Crystal & Space group & System & Method & Remark & Result \\
\hline
Ag at the Σ5 (001) twist grain boundary in bcc Mo & - & one solute atom per 0.99 nm² & RPBE & only its sign in r2SCAN was checked against measurements & effect of solute on work of separation, per solute atom, Rice-Wang (positive = cohesion-enhancing, negative = embrittling), ground-state solute site on either fracture surface -1.72 eV \\
SrNi2Ge & P63/mmc & (10-11) top surface, current in that plane and perpendicular to [-12-10], single crystal with fully diffuse surfaces & r²SCAN + a Boltzmann size-effect model & not checked against measurements; its bulk resistivity comes from a calculation that missed its lab check & 295 K resistivity of a square nanowire, 5 nm × 5 nm cross-section 391 μΩ cm; 295 K resistivity of a square nanowire, 10 nm × 10 nm cross-section 229 μΩ cm; 295 K resistivity of a square nanowire, 20 nm × 20 nm cross-section 151 μΩ cm \\
a-Al₂O₃ with a surface OH coverage of 7.2 per nm² & - & MoO2Cl2 adsorbed on a full inhibitor layer of benzenethiol (bound by PhSH + OH* → C6H5S* + H2O; 2.7 per nm²), less one molecule per cell,, 1.11 nm² cell & transition-state theory on optB88-vdW//r²SCAN+rVV10 & not checked against measurements; one patch of a glass that a learned potential made; the slab has a lower form; with estimated vibrations & activation energy for molecular desorption from the Arrhenius equation at 400 °C 1.29 eV; base-10 logarithm of the rate constant for desorption of the intact molecule in s⁻¹ at 250 °C 4.8; base-10 logarithm of the rate constant for desorption of the intact molecule in s⁻¹ at 400 °C 7.6; base-10 logarithm of the rate constant for desorption of the intact molecule in s⁻¹ at 550 °C 9.4 \\
clean Ru(0001) & - & reaction Ru(EtCp)(NC4H4) → Ru(EtCp)* + NC4H4* (Ru(EtCp)(NC4H4) = (ethylcyclopentadienyl)(pyrrolyl)ruthenium) at a full inhibitor layer of bis(dimethylamino)dimethylsilane (bound by SiMe2(NMe2)2 → SiC6H17N2* + ½ H2; 1.9 per nm²), less one molecule per cell,, 1.57 nm² cell & r²SCAN+rVV10 & not checked against measurements & reaction energy from the separated reactants to the adsorbed products -2.58 eV \\
silicon–thallium neutral-atom pair in isolation & - & lowest electronic state found, head-on collision, by centre-of-mass energy & scalar-relativistic ωB97M-V & not checked against measurements; lacks spin-orbit coupling, which matters here & minimum internuclear distance at a collision energy of 1 eV 1.959 Å; minimum internuclear distance at a collision energy of 3 eV 1.824 Å; minimum internuclear distance at a collision energy of 10 eV 1.600 Å; minimum internuclear distance at a collision energy of 30 eV 1.350 Å; minimum internuclear distance at a collision energy of 100 eV 1.069 Å \\
amorphous oxide of In and Zn in the atomic ratio 1:2 & - & O atom (of those within 4 Å) whose 1s level changes most at an O vacancy holding one H (charge -1; with two electrons trapped on metals) & HSE06 on r²SCAN geometries & such values missed their lab check; a learned potential made the glass; most sites may ionize in a larger cell; most sites are probably less stable than at charge +1 & 4-site mean of the magnitude of C_Q = eQV_zz/h for O-17 3.12 MHz; smallest absolute ¹⁷O quadrupole coupling constant C_Q among 4 sites 1.60 MHz; largest absolute ¹⁷O NQCC (C_Q) of 4 oxygen sites 5.10 MHz; ¹⁷O NQCC (C_Q) magnitude scatter (1σ, N = 4 sites) 1.48 MHz \\
polar orthorhombic ZrO₂ (space group 29) with cation-site Zn at 3.12% and compensating O vacancies on 1.56% of the O sublattice & - & stress-free, one quasi-random Zr31ZnO63 cell & PBEsol & not checked against measurements & a 5.251 Å; b-axis lattice parameter 5.049 Å; lattice parameter c 5.083 Å \\
a-SiO₂ with a surface OH coverage of 4.1 per nm² & - & SiHCl3 adsorbed, 1.45 nm² cell & transition-state theory on rev-vdW-DF2//r²SCAN+rVV10 & not checked against measurements; one patch of a glass that a learned potential made; the slab has a lower form & activation energy for molecular desorption from the Arrhenius equation at 250 °C 0.46 eV; base-10 logarithm of the rate constant for desorption of the intact molecule in s⁻¹ at 150 °C 10.4; base-10 logarithm of the rate constant for desorption of the intact molecule in s⁻¹ at 250 °C 11.5; base-10 logarithm of the rate constant for desorption of the intact molecule in s⁻¹ at 350 °C 12.2; base-10 logarithm of the rate constant for desorption of the intact molecule in s⁻¹ at 450 °C 12.7 \\
H-terminated Si(100)-(2×1) (one H per dimer atom) & - & etch step (*Si)2(*SiH)SnH + HCl(g) → (*Si)2SnHCl + *SiH2 (HCl breaking the Sn-Si dimer bond; Sn in place of the reacting Si atom), 1.18 nm² cell & HSE06-D3(BJ)//r²SCAN+rVV10 with a ωB97M-V cluster correction & not checked against measurements & reactant adsorption energy (negative if bound) -0.15 eV; ΔE (separated reactants → product) -0.66 eV \\
Ca-substituted wurtzite ZnO (25% cation-site substitution) & - & (0001) film at +1% biaxial strain, one quasi-random Zn36Ca12O48 cell, single domain & LDA & not checked against measurements & e33 1.95 C m⁻²; e31 -0.60 C m⁻²; e15 -0.40 C m⁻²; effective thin-film piezoelectric coefficient e31,f -2.11 C m⁻² \\
wurtzite ZnO with Mg on 50% of the cation sites & - & (0001) film at -2% biaxial strain, one quasi-random Zn24Mg24O48 cell, single domain & PBEsol & not checked against measurements & elastic stiffness constant C11 203 GPa; elastic stiffness constant C12 120 GPa; elastic stiffness constant C13 103 GPa; elastic stiffness constant C33 219 GPa; elastic stiffness constant C44 37 GPa \\
Ru2Al3 & I4/mmm & randomly placed Ru vacancies, 3.0 per 100 lattice sites, or 8% of the Ru sites, atoms at rest, averaged over directions & LDA + Kubo-Greenwood on PBEsol geometries & not checked against measurements & residual resistivity ρ_0 64.9 μΩ cm; residual electrical resistivity normalized by defect concentration 22 μΩ cm per % of sites \\
amorphous Ga₂O₃ & - & O atom (bonded to 3 Ga; 2.71 Å from the defect) at interstitial H (charge -1; as a hydroxyl; nearest metals Ga at 2.3 Å, Ga at 2.5 Å, Ga at 2.6 Å, Ga at 2.9 Å and Ga at 3.2 Å) & HSE06 on r²SCAN geometries & such values missed their lab check; a learned potential made the glass; metals trap two of the electrons, and in HSE06 such forms are almost never as stable as charge +1; includes a lasting rearrangement of the glass & ¹⁷O quadrupolar coupling constant C_Q 5.94 MHz \\
CH₂C* dissociation into CH₂* and C* on the Al/Co-terminated CoAl(110) surface & - & - & harmonic transition-state theory on r²SCAN+rVV10//rev-vdW-DF2 & the same calculation in rev-vdW-DF2 missed its lab check on barriers; a lower minimum than the products' lies just after the saddle; the slab's lower magnetic state isn't used & base-10 logarithm of the per-site reverse rate constant in s⁻¹ at 300 °C and unit coverages -0.7 \\
Co₂(CO)₈/Si₂H₆ thermal ALD of CoSi₂ (Co₂(CO)₈ dosed first) on Si-terminated CoSi₂(111) & - & doses: 10 Pa for 2 s then 100 Pa for 10 s, with 5 s purges & a mean-field microkinetic model on r²SCAN+rVV10//rev-vdW-DF2 (worse than guessing on published processes) & this model missed its lab check; growth from the precursor alone may be false; the model has no sink for the precursor's carbon, so any that stays limits growth; unlimited, CVD-like growth from an endless supply of gas, with solid C favoured & net per-cycle Co growth at 400 °C 7.6 atoms/nm²; net per-cycle Si growth at 400 °C 15 atoms/nm² \\
interstitial O in amorphous In-Ga oxide (In:Ga = 1:2) & - & at a site where it rests at charge 0 as a peroxide ion, with O bonded to Ga at 1.95 Å, In at 2.31 Å, In at 2.54 Å, and O bonded to In at 2.19 Å, In at 2.22 Å, In at 2.49 Å & DD-PBE0 & a learned potential made the glass; not checked against measurements, and a related check on crystals missed; one site in one model & (0/-2) thermodynamic transition level below the conduction band edge 1.85 eV; (0/-2) thermodynamic transition level above the valence band edge 2.07 eV \\